Calculated properties

crystal & symmetry & theory & remark & energy of mixing ΔE_mix (reference states: Y2Ni2Sn and Y2Co2Sn, both in space group Cmmm) [meV atom⁻¹] \\
\hline
CoNiSnY2 & Pm & DFT (LDA) & doubtful: it includes the strain energy of another functional's geometry & -4.093 \\